formula  symmetry  system  functional  remark  result
amorphous oxide with a metal composition of In:Ga:Zn = 2:1:2  -  Ga atom (bonded to 5 O at 1.89 to 2.08 Å), defect-free, quenched sample 2  r2SCAN meta-GGA  such values missed their lab check; a learned potential made the glass  C_Q(⁷¹Ga) 13.7 MHz; asymmetry parameter η of the electric field gradient tensor 0.30
amorphous In-Ga-Zn oxide (In:Ga:Zn = 4:2:3)  -  O atom (bonded to 4 Zn; 3.32 Å from the defect) at an O vacancy (charge 0; the missing O was bonded to 1 In, 1 Ga and 1 Zn; nearest metals Ga at 1.5 Å, Zn at 1.6 Å, In at 2.1 Å, In at 3.2 Å and In at 3.4 Å)  LAK on r2SCAN geometries  such values missed their lab check; a learned potential made the glass  ¹⁷O quadrupole coupling constant (C_Q) -2.50 MHz
ring species cyclo[CH(Si)CHCHCHCH] adsorbed on Si-terminated IrSi(011), axes ordered b < a < c  -  -  rev-vdW-DF2  this method missed its lab check  formation energy referenced to gas-phase SiH4, CH4 and H2 4.09 eV
B at the Σ3(110) twist GB in bcc Mo  -  interstitial, 1.19 solute atoms per nm²  LAK + Landauer transport  the same calculation in r2SCAN missed its lab check on pure metals' clean boundaries; may not be converged  change in specific resistance relative to the clean grain boundary 0.028 fΩ m²; specific resistance 0.820 fΩ m²; mean electron reflection probability 47.7 %; Landauer G/A 0.5815 ×10¹⁵ S/m²
the transition state of the gas-phase ligand exchange Cu(iPr-amd) + Al(CH3)2Cl → CuCl + Al(iPr-amd)(CH3)2  -  singlet path, step 2 of 2; iPr-amd: N,N'-diisopropylacetamidinate  ωB97X-D3(BJ)  -  magnitude of the imaginary vibrational frequency 57 cm⁻¹; d(Cu–Al) of the additional bond between the reactants 2.57 angstrom; Mayer bond index of the additional Cu–Al bond joining the two reactants 0.19; net Hirshfeld charge on the first reactant moiety 0.40 e
surface-bound CH3C on the mixed Al/Co-terminated (110) plane of CoAl  -  0.91 nm² cell  RPBE//rev-vdW-DF2  not checked against measurements; the program warned about an electronic state  E_f per adsorbate at 5.5 nm⁻² (average, referenced to CH4(g) and H2(g)) 2.04 eV; E_f per adsorbate at 6.6 nm⁻² (average, referenced to CH4(g) and H2(g)) 2.19 eV; E_f per adsorbate at 7.7 nm⁻² (average, referenced to CH4(g) and H2(g)) 2.41 eV; E_f per adsorbate at 8.8 nm⁻² (average, referenced to CH4(g) and H2(g)) 2.60 eV
HfNi4P2  No. 136  r2SCAN structure  r2SCAN meta-GGA  -  resistivity–mean free path product for transport along a, constant-λ approximation 12.4 ×10⁻¹⁶ Ω m²; (ρ₀λ)_c, constant mean free path 11.0 ×10⁻¹⁶ Ω m²; ρ·λ (constant-MFP model, with ρ taken as 3/Tr σ) 11.9 ×10⁻¹⁶ Ω m²
orthorhombic Pca2_1 ZrO2 with Gd and Si on 6.25% and 3.12% of the cation sites and compensating V_O on 1.56% of the O sites  -  stress-free, one quasi-random Zr29Gd2SiO63 cell, single domain, axis 1 the long one and 3 along the polarization as counted from fluorite  DFT (PBEsol)  not checked against measurements  elastic constant C44 63 GPa; elastic constant C55 59 GPa; elastic constant C66 96 GPa
gaseous (cyclopentadienyl)tris(dimethylamido)zirconium (ZrCp(NMe2)3)  -  N atom (bonded to 2 C and Zr; one of 3 alike), isolated molecule  r2SCAN+rVV10  -  interatomic distance between bonded N and C atoms 1.45 angstrom; interatomic distance between bonded N and Zr atoms 2.06 angstrom
single Au atom on free-standing monolayer 1H-WS2 with a single W vacancy  -  where it lands  r2SCAN+rVV10  -  Bader charge of Au 0.19 e; Hirshfeld magnetic moment of Au 0.08 μB; total magnetic moment 1 μB; distance of closest approach between Au and S atoms 2.36 angstrom; distance of closest approach between Au and W atoms 3.02 angstrom
antiferrodistortive O3SrTi  -  H interstitial, charge +1, atom: Sr with 1 H at 2.43 Å and 12 O at 2.57 to 3.03 Å, 2.4 Å from the defect  PBEsol ΔSCF on r2SCAN geometries  such values missed their lab check, which had only other elements  Sr 3d core-level shift relative to the perfect crystal -0.07 eV
the reaction CH3OH* → CH2OH* + H* on Co(0001)  -  -  harmonic transition-state theory on r2SCAN+rVV10//rev-vdW-DF2  the same calculation in rev-vdW-DF2 missed its lab check on barriers  log10 kf(200 °C) in s⁻¹ 3.6; log10 kf(300 °C) in s⁻¹ 5.0; log10 kf(400 °C) in s⁻¹ 6.1; log₁₀(k_−1/s⁻¹), reverse step, per site with θ = 1 for each reacting adsorbate, T = 300 °C 4.4; log10 of the reactive sticking probability at 300 °C -5.1
neutral Si–N hydrolysis of Si(OH)3-NHSi(OH)3 (Si3N4 cluster model) in water  -  3 further explicit waters, in pure water, associative path  B3LYP-D4/C-PCM  this method missed its lab check; ωB97M-V's Si-N barriers are far below those from measured etch rates  G(top) − G(bottom) at 25 °C for the two points that set the ωB97M-V barrier 72.0 kJ/mol
amorphous oxide with a metal composition of In:Ga:Zn = 1:2:1  -  Zn atom (with a share of the trapped electrons; neighbours O at 1.97, 1.97 and 2.20 Å; nearest metal Zn at 2.47 Å; 3.68 Å from the defect) at interstitial H (charge -1; as a hydroxyl; nearest metals Ga at 2.5 Å, Ga at 2.6 Å, Ga at 2.6 Å, In at 2.7 Å and Ga at 3.4 Å)  LAK ΔSCF on r2SCAN geometries  not checked against measurements; a learned potential made the glass; metals trap two of the electrons, and in HSE06 such forms are almost never as stable as charge +1; includes a lasting rearrangement of the glass; without the cell's charged background, about 0.2 eV higher per unit of positive charge  Zn 2p BE shift vs. mean Zn BE of the defect-free film -0.41 eV
the reaction HCHO* → CH2* + O* on Al-terminated Al3Ta(110)  -  -  RPBE//rev-vdW-DF2  not checked against measurements  surface reaction energy ΔE, each adsorbate in its own cell -1.46 eV
amorphous indium zinc oxide with an atomic In:Zn ratio of 1:1  -  In atom (neighbours O at 2.08, 2.10, 2.13, 2.17 and 2.21 Å; nearest metal In at 3.23 Å; 4.84 Å from the defect) at an O vacancy (charge +1; the missing O was bonded to 2 In and 1 Zn; nearest metals In at 2.0 Å, Zn at 2.1 Å, In at 2.3 Å, In at 3.1 Å and Zn at 3.8 Å)  r2SCAN meta-GGA  not checked against measurements; a learned potential made the glass; it may ionize in a larger cell; this method's Ga and In couplings were 30 to 70% too small in two measured radicals; the isotropic part lacks core polarization; this form is never the stable one in HSE06  Fermi contact term for ¹¹⁵In 64.2 MHz; smallest-magnitude principal value of the ¹¹⁵In hyperfine tensor 61.5 MHz; ¹¹⁵In hyperfine coupling tensor principal component (intermediate in magnitude) 62.5 MHz; largest-magnitude eigenvalue of the In-115 hyperfine matrix 68.6 MHz